Simulation summary

crystal & space group & system & functional & remark & result \\
\hline
ordered Hf0.25Zr0.75O2 & Pmm2 & - & HSE06@PBE & - & calculated widest gap in the density of states around EF 6.168 eV; calculated gap between the highest occupied and lowest unoccupied levels 6.168 eV \\
β-molybdenum diboride & R-3m & (11-20) facet, 7.5 Å film & r2SCAN meta-GGA & - & density of states N(E) averaged over approximately EF ± 0.2 eV 0.429 states/eV per atom \\
Pb6S5Se & P-3m1 & - & PET-OMat-S (machine-learned potential) & - & mean atomic volume 27.5 Å3/atom \\
ordered Sn0.5Si0.5C & R3m & Al at the Si position, 1 in 7 & r2SCAN meta-GGA & doubtful: it includes the strain energy of another functional's geometry & energy of substitution 0.55 eV \\